Simulation summary

DFT (r2SCAN) predicts that Lu2InF7 (space group Cmmm) has a hole mass (harmonic mean over directions) of 3.729 m_e and a highest zone-centre vibration of the computed cell of 525.7 cm⁻¹.
DFT (PBEsol) predicts that Rb2AuCl (space group R-3m) has a hole mass (harmonic mean over directions) of 2.713 m_e, a shear modulus (Hill average) of 6.42 GPa, a Young's modulus (Hill average) of 16.63 GPa, an elastic constant C11 of 21.04 GPa and an elastic constant C12 of 7.40 GPa.
MS-PBEl gives Li4OI2 (space group I4/mmm) (remark: doubtful: it relaxed to a cell whose proportions differ from the given one's by over 8%) a hole mass (harmonic mean over directions) of 1.691 m_e.
DFT (PBEsol) predicts that Ag2CuVTe4 (space group P-42m) has a hole mass (harmonic mean over directions) of 0.492 m_e, a shear modulus (Hill average) of 11.68 GPa, a Young's modulus (Hill average) of 30.36 GPa, an elastic constant C11 of 44.26 GPa and an elastic constant C12 of 14.14 GPa.
TASK predicts that Zn2SiGeSe6 (space group R3) has a hole mass (harmonic mean over directions) of 0.371 m_e.
hybrid DFT (HSE06) predicts that RbLiZrF6 (space group P312) (remark: doubtful) has a hole mass (harmonic mean over directions) of 6.378 m_e.
rVV10 gives Ca2VI6 (space group P-31m) (remark: doubtful) a hole mass (harmonic mean over directions) of 2.814 m_e.
DFT (r2SCAN) predicts that InGa4As4Sb (space group Imm2) has a hole mass (harmonic mean over directions) of 0.066 m_e.
DFT (r2SCAN) predicts that Mg6SO3Se2 (space group P1) has a hole mass (harmonic mean over directions) of 1.007 m_e, a highest zone-centre vibration of the computed cell of 550.0 cm⁻¹ and an energy of mixing from Mg3S2Se and Mg3O2Se in the Cc structure of 43.23 meV/atom.
mTASK predicts that MgCd2ZnTe4 (space group Pmm2) has a hole mass (harmonic mean over directions) of 0.338 m_e.
r2SCAN+D3(BJ) predicts that KNO3-III ((10-10) biaxial strain, ε = +1%) (remark: doubtful) has a hole mass (harmonic mean over directions) of 3.412 m_e.
DFT (r2SCAN) gives Ag8SF6 (space group R-3) a hole mass (harmonic mean over directions) of 1.229 m_e.
vdW-DF2 predicts that Li6SbO5I (space group F-43m) has a hole mass (harmonic mean over directions) of 3.000 m_e, a shear modulus (Hill average) of 29.84 GPa, a Young's modulus (Hill average) of 74.83 GPa, an elastic constant C11 of 81.89 GPa and an elastic constant C12 of 35.13 GPa.
TASK predicts that Lu2Zr2S7 (space group Fd-3m) (remark: doubtful) has a hole mass (harmonic mean over directions) of 0.520 m_e.
hybrid DFT (HSE06) predicts that BaAsO3 (space group Fm-3m) (remark: doubtful) has a hole mass (harmonic mean over directions) of 0.637 m_e.
DFT (PBEsol) predicts that LiCuTe (space group F-43m) has a hole mass (harmonic mean over directions) of 0.238 m_e, a shear modulus (Hill average) of 23.42 GPa, a Young's modulus (Hill average) of 61.41 GPa, an elastic constant C11 of 75.50 GPa and an elastic constant C12 of 43.53 GPa.
DFT (PBEsol) predicts that Pb3Ge2SeTe4 (space group R3m) has a hole mass (harmonic mean over directions) of 0.082 m_e.
DFT (LDA) gives CaMg2Sb2 (space group C2/m) a hole mass (harmonic mean over directions) of 0.207 m_e.
HISS gives CdZn2HgSTe3 (space group Amm2) a hole mass (harmonic mean over directions) of 0.226 m_e and an energy of mixing from CdHg3STe3 and CdZn3STe3 in the Amm2 structure of 8.481 meV/atom.
DFT (r2SCAN) predicts that LaZr2NbO8 (space group I-4) (remark: doubtful) has a hole mass (harmonic mean over directions) of 2.193 m_e.
DFT (PBEsol) gives ScAl2F9 (space group P-3m1) (remark: doubtful) a hole mass (harmonic mean over directions) of 2.740 m_e.
DFT (PBEsol) predicts that Co2SbAsO2 (space group P2_1) has a hole mass (harmonic mean over directions) of 1.956 m_e, a shear modulus (Hill average) of 77.78 GPa, a Young's modulus (Hill average) of 200.6 GPa, a Poisson's ratio (Hill average) of 0.289 and a longitudinal speed of sound in a polycrystal of 5.794 km/s.
DFT (r2SCAN) predicts that K4Na2Li2Te3Se (space group Fmm2) (remark: doubtful) has a hole mass (harmonic mean over directions) of 0.814 m_e.
DFT (PBEsol) predicts that ordered Mg0.2Cd0.8Te (space group R3m) has a hole mass (harmonic mean over directions) of 0.194 m_e, a shear modulus (Hill average) of 13.57 GPa, a Young's modulus (Hill average) of 36.59 GPa, an elastic constant C11 of 62.38 GPa and an elastic constant C12 of 31.36 GPa.